Simulation summary

## YGeSbO6 in P312
a learned potential, on slabs that it relaxed and DFT didn't results
mean surface energy γ of the equilibrium morphology (slabs relaxed by ML force field, not by DFT): 1.52 J m⁻²
area fraction of the dominant facet family in the Wulff shape (MLIP-relaxed slabs, no DFT relaxation): 49 %
flatness of the Wulff construction from slabs optimized with a machine-learned interatomic potential and not with DFT: 1.13
elongation of the Wulff polyhedron based on surface slabs relaxed by a machine-learned force field instead of DFT: 1
Wulff particle sphericity Ψ (surface slabs relaxed by a machine-learning force field, not DFT): 0.94

## ordered ZrTe0.75S0.25 in P-6m2, no. 187
r²SCAN results
average volume per atom: 22.7 Å3/atom

## Os4BaKP4 in Cmmm, no. 65
GGA-PBEsol results
thermal pressure coefficient at 300 K (PBEsol): 2.22 MPa/K
abs((∂p/∂T)_V) (PBEsol, 300 K): 2.22 MPa/K

## Ca2Mg2GeSi in P4mm
an independent-particle absorption spectrum (r²SCAN, shifted to G0W0's gap) results
remark: on G0W0's gap
birefringence value (Δn) at λ = 1064 nm: 0.101
refractive index at a wavelength of 1064 nm: 3.91

## CdTa2Mg6C in P-3m1, no. 164
GGA-PBEsol results
E_form: -0.14 eV atom⁻¹

## Co2MgB2 in I4/mmm, no. 139
r²SCAN results
line resistivity at 8 nm linewidth and 300 K (square cross-section, r2SCAN): 27.7 μΩ-cm

## NaKSe2S in P2_1, no. 4
an optimally tuned hybrid with spin-orbit coupling results
computed bandgap: 2.36 eV

## Cs2Ge2S5 in C2/c, no. 15
HSE results
computed bandgap: 3.67 eV